With r2SCAN meta-GGA, we obtain for the (110) surface of AlN (space group F-43m) (6.2 Å film) an EA of 2.89 eV. Measurements on AlN (P63mc) find an electron affinity of 1.9 eV.
Calculations on the (0001) surface of hexagonal diamond (C) (18.7 Å film with H-terminated surfaces) with HSE06@PBE yield an EA of 0.73 eV.
Calculations on the (100) surface of TlSe-type TlInS2 (3.9-Å-thick slab) with r2SCAN meta-GGA yield an EA of 4.11 eV.
With DFT (PBEsol), we obtain for the (010) surface of monoclinic HfO2 (space group No. 14) (10.3-Å-thick slab) an EA of 1.74 eV. When HfO2 (phase not stated) is measured, the electron affinity is 2.5 eV.
With r2SCAN+D4, we obtain for a (110) surface slab of Na3Bi (film thickness ~13 Å) an EA of 3.43 eV.
With DFT (PBE), we obtain for the (001) surface of TlCl (space group Fm-3m) (13.1 Å film) an EA of 2.51 eV.
With SCAN, we obtain for the (001) surface of cubic SnTe (15.7-Å-thick slab) an EA of 3.84 eV. Measurements on SnTe (Fm-3m) find an electron affinity of 4.2 eV (8e+20 carriers per cm³, from Al-Al2O3-SnTe junction, tunnelling).
With optB88-vdW, we obtain for a 2D form of monoclinic Sn4S5Se3 (space group No. 8) (1L nanosheet) (remark: doubtful) an EA of 5.54 eV.